First-principles data

| crystal | case | method | remark | IP [eV] |
|---|---|---|---|---|
| Ge2SSe | sheet, +1% uniaxial strain along a shortest lattice vector | LAK | doubtful | 4.30 |
| WSSe | sheet | WC | doubtful | 5.80 |
| SnO | isolated sheet, uniaxially strained by +3% along a shortest lattice vector | GGA-PBEsol | - | 5.48 |
| GeSe | isolated sheet, +1.5% equibiaxial in-plane strain | r²SCAN | - | 4.92 |
| MoSSe | isolated sheet | GGA-PBE | doubtful | 6.03 |
| In2BiSbSe3Te3 | sheet | rev-vdW-DF2 | doubtful | 5.64 |
| Ge₂S₃Se | isolated sheet | r²SCAN | doubtful | 6.17 |
| Sn₂Ge₂SSe₃ | isolated sheet | rVV10 | doubtful | 4.21 |
| NiCl₂ | isolated sheet, at the lattice parameters of ZnCl₂ | GGA-PBE | - | 6.91 |
| MoWSe₄ | isolated sheet | GGA-PBE | - | 5.22 |
| Ge₂Bi₃SbTe₈ | isolated sheet, +3% equibiaxial in-plane strain | HSE06@PBE | - | 5.42 |
| SnZnBr₆ | isolated sheet, +1% equibiaxial in-plane strain | GGA-PBEsol | - | 7.13 |